{"formula": "(010)-oriented orthorhombic Sr3As4 surface", "sg": "Fdd2, No. 43", "xc": "r2SCAN+rVV10", "remark": "about 0.4 eV more on a face of like energy", "semilocal electron affinity [eV]": 2.79, "semilocal ionisation energy [eV]": 3.62}
{"formula": "(110)-oriented tetragonal ZnIn2GeN4 surface", "sg": "I-42m, No. 121", "xc": "r2SCAN+rVV10", "remark": "from the mean of two faces 0.9 eV apart", "semilocal electron affinity [eV]": 5.02, "semilocal ionisation energy [eV]": 5.78}
{"formula": "monoclinic TmTaO4 (thulium tantalate)", "sg": "P2/c, No. 13", "case": "(010) surface plane", "xc": "r2SCAN+rVV10", "remark": "4f levels left out", "semilocal electron affinity [eV]": 3.50, "semilocal ionisation energy [eV]": 8.08}
{"formula": "(100)-oriented orthorhombic Bi5Nb3O15 surface", "sg": "Pnc2, No. 30", "xc": "r2SCAN+rVV10", "remark": "from the mean of two faces 0.6 eV apart; the crystal distorts in a learned potential", "semilocal electron affinity [eV]": 3.51, "semilocal ionisation energy [eV]": 5.22}